DFT results

| Compound | Space group | Theory | Atomic volume [Å^3/atom] |
|---|---|---|---|
| Ba2Ni2SnSbGe4 | Amm2, no. 38 | HSE | 22.0 |